Calculated properties

Formula  Symmetry  Functional  Volume per atom [Å³ per atom]
Sc4ZrO  C2/m  r2SCAN meta-GGA  19.8
ordered ZnSn0.5Si0.5N2  Pmn21, no. 31  r2SCAN meta-GGA  11.7
Al2Co3Fe  P-3m1, no. 164  r2SCAN meta-GGA  11.3
W7Ti  P4/mmm, no. 123  r2SCAN meta-GGA  15.8